- reaction AlH2(Me-amd)* → AlH(Me-amd)* + H* on Al-terminated NiAl(100), Me-amd: N,N'-dimethylacetamidinate: rev-vdW-DF2 (remark: this method missed its lab check) activation energy from the adsorbed reactant 0.59 eV, transition-state energy referenced to the vapour-phase reactant -3.11 eV
- amorphous In-Ga-Zn oxide (In:Ga:Zn = 1:4:1), O atom (neighbours Ga at 1.83 Å (which has 4 O), Ga at 1.90 Å (4 O), Zn at 2.00 Å (4 O); 2.4 Å from the defect) at an O vacancy (charge +2; the missing O was bonded to 2 Ga and 1 Zn; nearest metals Ga at 2.3 Å, Zn at 2.4 Å, Ga at 2.6 Å, Ga at 3.5 Å and Ga at 3.6 Å): r2SCAN with half a core hole (remark: such values missed their lab check; a learned potential made the glass) defect-induced shift of the same atom's O K-edge onset 0.14 eV, shift of the intensity-weighted mean energy of the O K-edge absorption vs. the same atom with the defect absent -0.20 eV
- monoclinic ZnGaInO4 [#10], Re dopant on a Ga site (Re(Ga)), Ga and Zn ordered in rows, charge +1, spin 3/2, about C1 symmetry: HSE06 combined contribution of all gallium atoms to the net spin magnetisation 0.04 electrons, combined contribution of all indium atoms to the net spin magnetisation 0.02 electrons, combined contribution of all oxygen atoms to the net spin magnetisation 0.69 electrons, combined contribution of all rhenium atoms to the net spin magnetisation 2.21 electrons, combined contribution of all zinc atoms to the net spin magnetisation 0.04 electrons
- initially bare W(110), then modified (added H: 4.7 per nm²), recoil ejection of W from the surface, kick along the outward normal to the W atom, which has 10 W-W and 2 W-H bonds to the surface and lies 1.11 Å below the highest atom, 0.85 nm² cell at 0 K, one trajectory after a recoil of 11.54 eV: r2SCAN molecular dynamics E⊥(W) at t = 16.19 fs 10.16 eV, E⊥(W) at t = 31.59 fs 8.58 eV, E⊥(W) at t = 49.19 fs 6.85 eV, E⊥(W) at t = 68.99 fs 4.97 eV, E⊥(W) at t = 93.19 fs 3.30 eV, E⊥(W) at t = 123.84 fs 2.05 eV
- rhombohedral Bi2Se3 [R-3m], interstitial Ar: DD-RSH-CAM (remark: the carriers may be the host's own; a charge may not be stable; a lower state may be missing; a further charge may be stable; this method missed its lab check) lowest stable charge state 0.00 e
- (0001) face of β-Si3N4 bearing 6.0 NH2 and 6.0 NH per 100 Å², reaction N-H* + ZnMe2 → N-ZnMe* + CH4 (first ligand exchange), 1.50 nm² cell: transition-state theory on HSE06-D3(BJ)//r2SCAN+rVV10 (remark: r2SCAN+rVV10 missed its lab check on barriers) log10 of the first-order rate constant in s⁻¹ for barrier crossing from the adsorbed state at 300 °C 1.2, log10 of the first-order rate constant in s⁻¹ for barrier crossing from the adsorbed state at 400 °C 2.8
- CH3C(C)(CH2)NH2* → CH3C(CH2)NH2* + C* on Pt(111): optB88-vdW//rev-vdW-DF2 (remark: the same calculation in rev-vdW-DF2 missed its lab check) activation energy from the adsorbed reactant 0.57 eV
- hydroxylated monoclinic HfO2(-111), with 2.3 terminal OH and 2.3 bridging OH per nm², band of the C-H stretch of CH3 bonded to C (mixed with the C-H stretch of CH2 bonded to C and Ga; one mode per cell) at the reacting site after the step O-H* + GaEt3 → O-GaEt2* + C2H6, 1.3 nm² cell: rev-vdW-DF2 (remark: such values missed their lab check in r2SCAN+rVV10; the product may have lower forms) harmonic frequency 2958 1/cm